Simulation summary

Formula; Symmetry; Case; Theory; Result
SnInAuZr; Pmmm; -; DFT (PBEsol); "density of states within about 0.2 eV of the Fermi level 0.401 states/eV per atom; mean Fermi velocity 6.045 10⁵ m/s; shear modulus (Hill average) 37.10 GPa; Young's modulus (Hill average) 100.0 GPa; Drude plasma energy (mean over directions) 5.156 eV; resistivity times mean free path, ρλ (mean over directions) 14.28 10⁻¹⁶ Ω m²"
PtLaGe₃; I4mm; +3% strain along [001], no Poisson relaxation; r2SCAN+SOC; "density of states within about 0.2 eV of the Fermi level 0.254 states/eV per atom; energy relative to the unstrained cell 8.616 meV/atom; uniaxial stress, positive in tension 4.403 GPa"
ScTiMn4; F-43m; -3% biaxial strain in the (111) plane; WC; "density of states within about 0.2 eV of the Fermi level 1.162 states/eV per atom; spin polarisation near the Fermi level 25.66 %; largest spin moment on one atom 0.973 μB"
Ti₂Hf₂CN₃; P3̄m1; in the Hf₂Zr₂CN₃ lattice; r2SCAN+rVV10; density of states within about 0.2 eV of the Fermi level 0.331 states/eV per atom
Pt₃Ir₅; P4/mmm; -; DFT (PBEsol); density of states within about 0.2 eV of the Fermi level 1.253 states/eV per atom
Ga₂Ta₄CN; P3̄m1; -; vdW-DF3-opt1; density of states within about 0.2 eV of the Fermi level 0.332 states/eV per atom
ZnRhIrTa; I4̄m2; -; r2SCAN meta-GGA; "density of states within about 0.2 eV of the Fermi level 0.271 states/eV per atom; mean Fermi velocity 7.453 10⁵ m/s; Drude plasma energy (mean over directions) 5.290 eV; Drude plasma energy (in the basal plane) 2.705 eV; Drude plasma energy (along c) 8.326 eV; resistivity times mean free path, ρλ (mean over directions) 13.69 10⁻¹⁶ Ω m²"
CrTi₂; Cmcm; -1.5% equibiaxial strain in (001); SOGGA; "density of states within about 0.2 eV of the Fermi level 1.344 states/eV per atom; energy relative to the unstrained cell 3.549 meV/atom; mean in-plane stress, positive in tension -3.087 GPa"
HfSb₂; I4/mmm; -; r2SCAN meta-GGA; "density of states within about 0.2 eV of the Fermi level 0.399 states/eV per atom; mean Fermi velocity 8.729 10⁵ m/s; Drude plasma energy (mean over directions) 6.647 eV; Drude plasma energy (in the basal plane) 6.514 eV; Drude plasma energy (along c) 6.904 eV; resistivity times mean free path, ρλ (mean over directions) 11.74 10⁻¹⁶ Ω m²"
tetragonal MoO₂; -; applied [110]–[001] shear of +2.4%; optB88-vdW; "density of states within about 0.2 eV of the Fermi level 0.435 states/eV per atom; spin polarisation near the Fermi level 36.74 %; largest spin moment on one atom 1.798 μB"
antiperovskite AlLu₃C; -; -; MS2; density of states within about 0.2 eV of the Fermi level 0.147 states/eV per atom
Zn₃Au₂Nb; P4/mmm; -; r2SCAN+rVV10; density of states within about 0.2 eV of the Fermi level 0.383 states/eV per atom